First-principles data

Crystal & Space group & System & Functional & Mean distance from Ga to its 12 nearest neighbours [Å] \\
\hline
CrRu2ZnGa & Pmmn & (2+2) SL & r²SCAN & 2.726 \\